Simulation summary

Compound & Symmetry & System & Theory & Remark & Result \\
\hline
manganese cobalt arsenide MnCoAs & Pnma & (210) surface plane, slab: large & RPBE & - & adsorption energy of C by RPBE 2.09 eV; adsorption energy of O by RPBE -0.17 eV; adsorption energy of C less that of O by RPBE 2.25 eV \\
sodium zinc orthosilicate (Na$_{2}$ZnSiO$_{4}$) & Pc & (010) surface plane & RPBE & relaxed again to a volume 10% larger than its try's & adsorption energy of C by RPBE 5.86 eV \\
Pd$_{9}$Be$_{7}$Al$_{2}$ intermetallic & Cmmm & (010) surface plane & RPBE & - & adsorption energy of C by RPBE 4.20 eV; adsorption energy of CH3 by RPBE 0.84 eV; adsorption energy of C less that of CH3 by RPBE 3.36 eV \\
lithium iridium arsenide Li$_{4}$Ir$_{7}$As$_{6}$ & Im$\bar{3}$m & (211) surface plane & RPBE & - & adsorption energy of C by RPBE 2.01 eV \\
Pd2GaSn3 & R-3m & (0001) surface, slab: large & RPBE & - & adsorption energy of C by RPBE 4.53 eV; adsorption energy of CH3 by RPBE 0.89 eV; adsorption energy of C less that of CH3 by RPBE 3.64 eV \\
nickel tin germanide Ni$_{2}$SnGe & Pmmn & slab: large & RPBE & - & adsorption energy of C by RPBE 3.20 eV; adsorption energy of CH3 by RPBE 0.77 eV; adsorption energy of C less that of CH3 by RPBE 2.44 eV \\
palladium selenide Pd$_{4}$Se & P$\bar{4}$2$_{1}$c & - & RPBE & +2.07 eV on another face & adsorption energy of C by RPBE 2.31 eV \\
Ir$_{2}$ZnAl$_{2}$ intermetallic & P$\bar{3}$m1 & (01$\bar{1}$1) surface plane & RPBE & - & adsorption energy of C by RPBE 2.92 eV \\